Computed values

Q: What does TASK give for an O vacancy with Mg in place of Hf beside it near the interface of amorphous HfO2 on amorphous SiO2 (depth in a-HfO$_2$ = 1.2 Å, relative to interface 1) (remark: one site in one model; one charge is only metastable; the glass itself may hold the carrier; a nearby site is lower; a lower state of another sort isn't counted; the same calculation in HSE06 missed its lab check)?
A: The E(+1/0) − E$_V$, with E$_V$ of amorphous HfO$_2$ is -0.84 eV.

Q: What does TASK give for hydrogen interstitial near the heterointerface of an amorphous HfO$_2$ film on amorphous Al$_2$O$_3$ (within amorphous Al$_2$O$_3$, 1.1 Å off interface 1, attached to 1 O in charge state q = +1, to 1 Al and 1 Hf in charge state q = -1) (remark: one site in one model; a metastable level in HSE06; its depth differs with its charge; the same calculation in HSE06 missed its lab check)?
A: The E(+1/0) − E$_V$, with E$_V$ of amorphous HfO$_2$ is 5.04 eV.